First-principles data

Zr5AlSn3 [P63/mcm], r2SCAN structure by r²SCAN + Boltzmann transport with a constant relaxation time (remark: this method missed its lab check on Hall coefficients for a constant mean free path; so anisotropic that a polycrystal's value can lie far from the mean) -> ordinary R_H (B ∥ a, B → 0, 295 K) -1.38 ×10⁻¹⁰ m³/C, ordinary weak-field Hall coefficient at 295 K with the field along the c axis (negative for electron-like carriers) 8.10 ×10⁻¹⁰ m³/C, ordinary ⟨R_H⟩ (295 K, B → 0, orientation average) 1.78 ×10⁻¹⁰ m³/C
sodium copper sulfide (Na3Cu4S4) [Pbam, no. 55], structure optimized with r2SCAN, axes chosen so that b > a > c by HSE06 + Boltzmann transport with a constant relaxation time (remark: the same calculation in r2SCAN missed its lab check on Hall coefficients for a constant mean free path; the mean Hall coefficient's sign depends on the scattering that is assumed; so anisotropic that a polycrystal's value can lie far from the mean; numerically unsure, as it hardly conducts in one direction) -> ordinary R_H (B ∥ a, B → 0, 295 K) -0.115 ×10⁻¹⁰ m³/C, ordinary R_H (B ∥ b, B → 0, 295 K) -3.27 ×10⁻¹⁰ m³/C, ordinary weak-field Hall coefficient at 295 K with the field along the c axis (negative for electron-like carriers) 173 ×10⁻¹⁰ m³/C, ordinary ⟨R_H⟩ (295 K, B → 0, orientation average) 56.4 ×10⁻¹⁰ m³/C
C15 Ni2La, r²SCAN geometry by r²SCAN with spin–orbit coupling + Boltzmann transport with a constant relaxation time (remark: the same calculation in r2SCAN missed its lab check on Hall coefficients for a constant mean free path) -> ordinary low-field Hall coefficient R_H at 295 K (negative for electrons) 2.62 ×10⁻¹⁰ m³/C
Sr-Al compound Sr5Al9 [R-3m, no. 166], r²SCAN geometry by HSE06 + Boltzmann transport with a constant mean free path (remark: the same calculation in r2SCAN missed its lab check; so anisotropic that a polycrystal's value can lie far from the mean) -> ordinary R_H (B ∥ a, B → 0, 295 K) 7.22 ×10⁻¹⁰ m³/C, ordinary weak-field Hall coefficient at 295 K with the field along the c axis (negative for electron-like carriers) 4.04 ×10⁻¹⁰ m³/C, ordinary ⟨R_H⟩ (295 K, B → 0, orientation average) 6.16 ×10⁻¹⁰ m³/C
Lu-Pd-Pb compound Lu2Pd2Pb [P4/mbm, no. 127], r²SCAN geometry by r²SCAN with spin–orbit coupling + Boltzmann transport with a constant mean free path (remark: the same calculation in r2SCAN missed its lab check) -> ordinary R_H (B ∥ a, B → 0, 295 K) 1.37 ×10⁻¹⁰ m³/C, ordinary weak-field Hall coefficient at 295 K with the field along the c axis (negative for electron-like carriers) 0.898 ×10⁻¹⁰ m³/C, ordinary ⟨R_H⟩ (295 K, B → 0, orientation average) 1.22 ×10⁻¹⁰ m³/C
nickel germanide (Ni5Ge3) [C2/c, no. 15], r²SCAN geometry, cell setting with c < b < a by r²SCAN with spin–orbit coupling + Boltzmann transport with a constant relaxation time (remark: the same calculation in r2SCAN missed its lab check on Hall coefficients for a constant mean free path) -> ordinary ⟨R_H⟩ (295 K, B → 0, orientation average) 0.732 ×10⁻¹⁰ m³/C
La-Mg-Cu compound LaMgCu2 [P63/mmc, no. 194], r²SCAN geometry by r²SCAN with spin–orbit coupling + Boltzmann transport with a constant mean free path (remark: the same calculation in r2SCAN missed its lab check; so anisotropic that a polycrystal's value can lie far from the mean) -> ordinary R_H (B ∥ a, B → 0, 295 K) 2.24 ×10⁻¹⁰ m³/C, ordinary weak-field Hall coefficient at 295 K with the field along the c axis (negative for electron-like carriers) 0.468 ×10⁻¹⁰ m³/C, ordinary ⟨R_H⟩ (295 K, B → 0, orientation average) 1.65 ×10⁻¹⁰ m³/C
Y-Mg-Zn compound YMgZn [P-62m, no. 189], r²SCAN geometry by HSE06 + Boltzmann transport with a constant relaxation time (remark: the same calculation in r2SCAN missed its lab check on Hall coefficients for a constant mean free path; so anisotropic that a polycrystal's value can lie far from the mean) -> ordinary R_H (B ∥ a, B → 0, 295 K) 1.71 ×10⁻¹⁰ m³/C, ordinary weak-field Hall coefficient at 295 K with the field along the c axis (negative for electron-like carriers) 13.8 ×10⁻¹⁰ m³/C, ordinary ⟨R_H⟩ (295 K, B → 0, orientation average) 5.72 ×10⁻¹⁰ m³/C